Simulation summary

Task: estimate the r²SCAN result for Sr21Co14O43 in C2/m, no. 12.
Answer: volume per atom 13.4 Å3/atom